Simulation summary

beta-silicon nitride, substitutional Au impurity at the Si site (Au(Si)), charge -3, Au relaxed off the site
functional: r²SCAN
off-centre shift of gold relative to the lattice site: 0.64 Å

gaseous GeF3(OMe2), name: (dimethyl ether)trifluorogermanium
functional: ωB97M-V//ωB97X-D3(BJ)
remark: not checked against measurements
AEA (anion consists of loosely bound fragments): 3.65 eV

the gas-phase dissociative electron attachment e⁻ + C2H2 → C2H + H⁻, parent molecule: acetylene
functional: B2GP-PLYP-D3(BJ)//ωB97X-D3(BJ)
remark: not checked against measurements
0 K thermochemical threshold energy: 5.24 eV

gas-phase EI fragmentation BaF₂ + e⁻ → [BaF]⁺ + F + 2e⁻
functional: B2GP-PLYP-D3(BJ)//ωB97X-D3(BJ)
remark: not checked against measurements
0 K thermochemical threshold energy: 10.74 eV

V_O+2H complex in a-GaZnO (Ga:Zn = 1:2), mean over sites
functional: DD-PBE0 + transition-state theory with r2SCAN prefactors
remark: a learned potential made the glass; not checked against measurements
base-10 logarithm of the transition-state-theory rate (per second) of the lowest-barrier H hop between metal neighbors, q = 0, 100 °C: 4.7
base-10 logarithm of the transition-state-theory rate (per second) of the lowest-barrier H hop between metal neighbors, q = 0, 250 °C: 7.1
base-10 logarithm of the transition-state-theory rate (per second) of the lowest-barrier H hop between metal neighbors, q = 0, 400 °C: 8.5

gas-phase reaction FeCpCl(CO)2 → FeCl(CO)2 + Cp
functional: ωB97M-V//PBE0-D3(BJ)
remark: not checked against measurements; unsure, as CCSD(T) disagrees; a ground state's spin is unsure
bond dissociation energy at 298 K (as an enthalpy): 260.7 kJ/mol
ΔG_rxn at 298 K and 1 bar: 189 kJ/mol
ΔG_rxn at 500 K and 1 bar: 142 kJ/mol
ΔG_rxn at 700 K and 1 bar: 94 kJ/mol

gaseous W(CO)2(PH3), name: dicarbonyl(phosphine)tungsten
functional: ωB97M-V//ωB97X-D3(BJ)
W 5d AO contribution to the ionized MO (vertical ionization): 72 %
O 2p AO contribution to the ionized MO (vertical ionization): 12 %
C 2p AO contribution to the ionized MO (vertical ionization): 7 %
H 1s AO contribution to the ionized MO (vertical ionization): 6 %
r_rms (ionized orbital, vertical ionization): 1.8 Å

H/Si(001)-(2×1) with ε∥ = −3.0%, reaction Ge (second layer) + Si (top layer) → Ge (top layer) + Si (second layer) (direct exchange between the top two layers; the two bonded atoms swap places directly, with no adatom or vacancy to help), 2.22 nm² cell
functional: transition-state theory on HSE06-D3(BJ)//r2SCAN+rVV10
remark: not checked against measurements
log10(k/s⁻¹) at 400 °C: -11.0
log10(k/s⁻¹) at 600 °C: -5.2
log10(k/s⁻¹) at 800 °C: -1.6
log10(k/s⁻¹) at 1000 °C: 0.9

InGaZnO4 (space group P2/m), Re on Ga's site, with its cations ordered, in its lowest form at each charge
functional: r²SCAN
remark: not checked against measurements
charge-state +3 relaxation volume, Fermi level pinned to the valence band edge: 16.5 Å^3
relaxation volume for q = +3, E_F at the CBM: 26.0 Å^3

tetragonal (P42/nmc) Hf0.5Zr0.5O2 with Er on 6.25% of the cation sites and compensating vacancies on 1.56% of the O sites, clamped to the polar phase's (001) plane at +2% biaxial strain, in its own lowest orientation, one quasi-random Hf15Zr15Er2O63 cell
functional: r2SCAN+rVV10
remark: the tetragonal cell is distorted, and is tetragonal only on average
mean Er charge state from Bader partitioning, positive for electron loss: 2.21 e
mean Hf charge state from Bader partitioning, positive for electron loss: 2.71 e
mean Zr charge state from Bader partitioning, positive for electron loss: 2.68 e
mean O charge state from Bader partitioning, positive for electron loss: -1.35 e

gaseous WO2(OH)2⁺, doublet, cation of: dihydroxodioxotungsten
functional: ωB97X-D3(BJ)
zero point energy (ZPE): 0.867 eV
lowest harmonic vibrational wavenumber: 211 cm-1
highest vibrational frequency in the harmonic approximation: 3830 cm-1

conversion of Cl₂ and Si(OH)₃(SiH₃) to SiCl(OH)₃ and SiH₃Cl in an aqueous medium, undissociated molecules at 1 mol/L in pure water, no explicit solvent
functional: DLPNO-CCSD(T)/CBS//B3LYP-D4 plus ωB97M-V/SMD solvation
remark: checked against only a few measurements
free energy of reaction ΔG_r (T = 25 °C): -389.5 kJ/mol

the gas-phase dissociative electron attachment e⁻ + InMe2(dmp) → InMe2 + dmp⁻, dmp: 3-dimethylaminopropyl
functional: B2GP-PLYP-D3(BJ)//ωB97X-D3(BJ)
remark: not checked against measurements
0 K thermochemical threshold energy: 3.34 eV

CHCC(a) → CH(a) + C2(a), NiAl(110), Al/Ni termination
functional: harmonic transition-state theory on RPBE//rev-vdW-DF2
200 °C forward rate constant, log10(k/s⁻¹): -1.0
300 °C forward rate constant, log10(k/s⁻¹): 1.4
400 °C forward rate constant, log10(k/s⁻¹): 3.1
log10 of the backward rate constant in site⁻¹ s⁻¹ at 300 °C and unit coverages: 2.4

lanthanum-doped bulk AlN in the graphite-like hexagonal phase (sheets held planar, 16.7% doping on a cation basis, dopants filling neighboring sheets one by one), stress-free, Al40La8N48 cell
functional: r²SCAN
remark: not checked against measurements
a-axis lattice constant: 3.464 Å
c: 4.575 Å

hydroxylated anatase TiO₂(001), with 4.7 terminal OH per nm², after replacing 0.8 OH per nm² by Br, reaction OH(surface) + HBr(g) → Br(surface) + H2O(g), 1.28 nm² cell
functional: rev-vdW-DF2//r2SCAN+rVV10
remark: not checked against measurements; a rebuilt layer, which a real surface needn't reach
integral reaction energy at this coverage, averaged from zero coverage: -0.08 eV

O at the (21-31) twin boundary in hcp Ru, one solute atom per 0.93 nm²
functional: RPBE
remark: only its sign in r2SCAN was checked against measurements
Rice-Wang strengthening energy per solute atom (positive = strengthening, negative = embrittling), solute left at its as-cleaved site: -2.40 eV

a-SiO₂ with 4.1 F/nm², reaction MoCl5 → MoCl4* + Cl* (opening one of the surface's Si-O bonds), 1.45 nm² cell, gas at 10 Pa
functional: transition-state theory on optB88-vdW//r2SCAN+rVV10
remark: r2SCAN+rVV10 missed its lab check on sticking probabilities; one patch of a glass that a learned potential made; the slab has a lower form; with estimated vibrations
lg(k/s⁻¹) for the reaction starting from the adsorbed state, 250 °C: -0.9

breakup of surface-bound HCOOH into adsorbed HCO and OH fragments on the (111) face of rhodium already carrying 9.9 CO per square nanometer, 1.01 nm² cell
functional: RPBE//rev-vdW-DF2
remark: the barrier may be too high, as the path starts above the reactants' lowest state
E_TS − E(separately adsorbed products): 0.62 eV
apparent activation barrier, referenced to the gas-phase reactant: 2.19 eV

hexagonal 4H-CdZrO₃, stress-free
functional: HSE06 on r2SCAN+rVV10 geometries
remark: not checked against measurements; the 4H hexagonal cell's phonons weren't tested
relative phase energy E − E(perovskite): 261.8 meV per formula unit

reaction CH₃C(C)OH* → CH₃C(C)O* + H* on Ru/Si-terminated CsCl-type RuSi(110)
functional: harmonic transition-state theory on optB88-vdW//rev-vdW-DF2
remark: the same calculation in rev-vdW-DF2 missed its lab check on barriers
200 °C forward rate constant, log10(k/s⁻¹): 8.8
300 °C forward rate constant, log10(k/s⁻¹): 9.6
400 °C forward rate constant, log10(k/s⁻¹): 10.2
log10 of the backward rate constant in site⁻¹ s⁻¹ at 300 °C and unit coverages: 7.7

attack by H₂O₂, with retention of its O–O bond, that ruptures the Zr–O bond of a ZrF₃-OZr(OH)₃ cluster representing ZrO₂ in aqueous medium, 3 further explicit waters, etchant at 1 mol/L, a path on which the metal first binds the new group
functional: PBE0-D3(BJ)/SMD//B3LYP-D4
remark: this method missed its lab check; the metal has fewer neighbors than in many solids, so may react far more easily than its film; the metal may hold too few waters; ωB97M-V's barriers on metals are below measured ones; forms with a further bridge, which can be much lower, were left out
activation free energy at 25 °C (largest rise from the reactants or any earlier minimum): 38.4 kJ/mol
base-10 logarithm of the per-bond Eyring rate in s⁻¹ at 25 °C and an etchant concentration of 1 mol L⁻¹: 6.1

tetragonal (P42/nmc) Hf0.25Zr0.75O2, stress-free, one quasi-random Zr24Hf8O64 cell
functional: r2SCAN+rVV10
mean Z* of Hf: 5.35 e
mean Z* of Zr: 5.43 e
mean Z* of O: -2.70 e

antipolar Pbca phase of ZrO₂ with 6.25% Ge substitution on the cation sublattice, clamped to the polar phase's (111) plane at +1% biaxial strain, in its own lowest orientation, one quasi-random Zr30Ge2O64 cell
functional: LDA
remark: not checked against measurements
ΔE vs. polar Pca21 film: 23.2 meV per formula unit

hydroxyl-terminated monoclinic HfO₂(001) with 7.6 bridging OH/nm², loaded with 5.7 HF/nm², 1.05 nm² cell
functional: r2SCAN+rVV10
remark: a rebuilt layer, which a real surface needn't reach; from a provisional projection
mean ICOHP in the starting surface of the oxygen–hafnium back bonds that remain intact, surface O subsequently bonded to 1 added H: -6.17 eV
bond-averaged ICOHP for intact back bonds from surface O with 1 added H to neighboring Hf, after modification: -4.09 eV

Σ51 (1 1 10)[1-10] symmetric tilt grain boundary in bcc Ta
functional: r²SCAN
largest interstitial void radius, measured to the nearest nucleus: 2.06 Å

Ge(100)-2×1 with the dangling bond of every dimer atom saturated by one H, etch step (*Ge)2(*GeH)GeH + HF(g) + H2O(g) → (*Ge)2(*GeH)GeF + H2(g) + H2O(g) (HF replacing H, with H2O as the proton's relay), 1.28 nm² cell
functional: HSE06-D3(BJ)//r2SCAN+rVV10
remark: its k-points omit Γ, so the gap may be too wide
calculated thin-slab energy gap before the reaction step, taking surface states into account: 1.74 eV
HOMO level of the slab before the etch step (E_vac = 0): -5.12 eV
energy of the lowest unoccupied state of the initial slab, referenced to vacuum: -3.38 eV
calculated HOMO–LUMO gap of the thin slab at the transition state, including surface states: 1.74 eV
calculated post-step slab gap (thin slab, incl. surface states, free of gaseous products): 1.75 eV
E_HOMO − E_vac of the slab (after the step, any gaseous product desorbed): -5.41 eV

InGaZnO4 (R3m) with Sn on 11.1% of the In sites (1.4×10²¹ cm⁻³), crystal with Ga and Zn in separate layers, periodic array of neutral dopants, at the undoped r2SCAN lattice, no spin-orbit coupling
functional: LAK on r2SCAN geometries
remark: not checked against measurements
Fermi-surface band velocity as a fraction of the undoped band's, corrected for folding by the dopant superlattice: 0.99
unfolded-band spectral weight at k_F: 98 %
Sn contribution to the band at the Fermi level: 4.5 %
contribution of the replaced host atom to the band at the Fermi surface before doping: 2.9 %

dissociative electron attachment to gas-phase Co(CO)(NO) forming NO⁻ and Co(CO)
functional: PBE0-D3(BJ)//ωB97X-D3(BJ)
remark: not checked against measurements
0 K thermochemical threshold energy: 1.97 eV

the gas-phase reaction SnCl3(NEt2) → SnHCl3 + EtN=CHMe
functional: ωB97M(2)//PBE0-D3(BJ)
remark: not checked against measurements
reaction enthalpy at 298 K: 87.6 kJ/mol

a-Al₂O₃ with a surface OH coverage of 7.2 per nm², reaction C3H9OSi* + H* → C3H10OSi at a full inhibitor layer of chlorotrimethylsilane (bound by SiMe3Cl + H* → SiC3H9* + HCl; 2.7 per nm²), 1.11 nm² cell
functional: transition-state theory on rev-vdW-DF2//r2SCAN+rVV10
remark: r2SCAN+rVV10 missed its lab check on layers' densities and losses; one patch of a glass that a learned potential made; the slab has a lower form
forward Arrhenius activation energy at 250 °C: 0.25 eV
250 °C rate constant in the forward direction, as log10(k/s⁻¹): 10.4
base-10 logarithm of the reverse rate coefficient in s⁻¹ at 250 °C: 12.4
−k_B d ln k_des/d(1/T) of the gaseous product at 250 °C: 0.78 eV
log10 of the rate coefficient for desorption of the gaseous product in s⁻¹ at 250 °C: 11.1

InGaZnO₄:Sn (R3m, 25% substitution on the Ga site, [Sn] = 3.1×10²¹ cm⁻³), crystal with Ga and Zn in separate layers, periodic array of neutral dopants, at the undoped r2SCAN lattice
functional: r²SCAN
remark: not checked against measurements
mean Δa/a_0 (free cell): 1.233 %
Δc/c upon cell relaxation: 0.790 %
lattice strain perpendicular to the c axis upon cell relaxation: 1.454 %
fractional lattice constant change divided by dopant number density: 4.02 Å^3
calculated lattice-strain component of ΔE_g upon doping: -0.131 eV